Compound & Theory & Remark & κ at 300 K in the Allen-Feldman model [W/mK] & Thermal diffusivity coefficient at 300 K [mm²/s] \\
\hline
amorphous zinc indium tin oxide (Zn$_{0.79}$In$_{0.13}$Sn$_{0.08}$O$_{1.145}$) & r²SCAN+rVV10 & a learned potential made the glass; this method failed its lab check; its conductivities tend to be low & 0.802 & 0.297 \\
amorphous Ge–As–Se (34 at.% Ge, 15 at.% As and 51 at.% Se) & r²SCAN+rVV10 & a learned potential made the glass; this method failed its lab check; its conductivities tend to be low & 0.168 & 0.119 \\
amorphous Ti$_{0.55}$Ta$_{0.45}$O$_{x}$ & r²SCAN+rVV10 & a learned potential made the glass; this method failed its lab check; its conductivities tend to be low & 0.845 & 0.350 \\
amorphous TaTiNbO$_{x}$ (Ta:Ti:Nb = 77:16:7) & r²SCAN+rVV10 & a learned potential made the glass; this method failed its lab check; its conductivities tend to be low & 0.725 & 0.324 \\
amorphous Al$_{0.49}$Si$_{0.28}$Hf$_{0.23}$O$_{x}$ & r²SCAN+rVV10 & a learned potential made the glass; this method failed its lab check; its conductivities tend to be low & 0.869 & 0.390 \\
amorphous Ge21As9Se70 & r²SCAN+rVV10 & a learned potential made the glass; this method failed its lab check; its conductivities tend to be low & 0.144 & 0.114 \\
amorphous Al69Hf31 oxynitride with 20% N & r²SCAN+rVV10 & a learned potential made the glass; this method failed its lab check; its conductivities tend to be low & 0.981 & 0.397 \\
amorphous Ge–Sb–Se (38 at.% Ge, 25 at.% Sb and 37 at.% Se) & r²SCAN+rVV10 & a learned potential made the glass; this method failed its lab check; its conductivities tend to be low & 0.181 & 0.127 \\
amorphous Ge$_{0.73}$Si$_{0.11}$Zn$_{0.1}$Ti$_{0.06}$O$_{x}$ & r²SCAN+rVV10 & a learned potential made the glass; this method failed its lab check; its conductivities tend to be low & 0.615 & 0.313 \\
amorphous Ge–As–Se (5 at.% Ge, 23 at.% As and 72 at.% Se) & r²SCAN+rVV10 & a learned potential made the glass; this method failed its lab check; its conductivities tend to be low & 0.147 & 0.111 \\
amorphous silicon-boron-carbon-nitrogen (62 at.% Si, 22 at.% B, 10 at.% C and 6 at.% N, density 2.080 g/cm³) & r²SCAN+rVV10 & a learned potential made the glass; this method failed its lab check; its conductivities tend to be low & 0.676 & 0.404 \\
amorphous Si42N32H26 at 2.024 g/cm³ & r²SCAN+rVV10 & a learned potential made the glass; this method failed its lab check; its conductivities tend to be low & 0.627 & 0.380 \\